Task: estimate the r2SCANh, of the electrons alone, at long wavelengths result for La14Ti12O45 in P1.
Answer: optical anisotropy Δn 0.078 and n 2.281

Q: What does r2SCAN, of the electrons alone, at long wavelengths give for BeGaAsTe in Pmn21?
A: The optical anisotropy Δn is 0.095 and the n is 2.974.

Task: estimate the r2SCAN, of the electrons alone, at long wavelengths result for Ba2MoO5 in Pna21.
Answer: optical anisotropy Δn 0.074 and n 2.070

When PbTiO3 (P4mm) is measured, the refractive index is 2.6977 (at 589 nm).
Q: What does HSE06, of the electrons alone, at long wavelengths give for PbTiO3 in P4122?
A: The optical anisotropy Δn is 0.025 and the n is 2.482.

Task: estimate the r2SCAN, of the electrons alone, at long wavelengths result for MgTiWO6 in R3.
Answer: optical anisotropy Δn 0.104 and n 2.242

Task: estimate the r2SCAN, of the electrons alone, at long wavelengths result for MoAl2As2S2 in R3m.
Answer: optical anisotropy Δn 1.112 and n 3.153

Q: What does HSE06+D3, of the electrons alone, at long wavelengths give for Cu2ZnSiTe4 in I-42m?
A: The optical anisotropy Δn is 0.088 and the n is 3.002.

As measured, AgBr (cubic, Fm-3m) has a refractive index of 2.252 (293 K).
Q: What does r2SCAN, of the electrons alone, at long wavelengths give for wurtzite AgBr in P63mc?
A: The optical anisotropy Δn is 0.008 and the n is 1.990.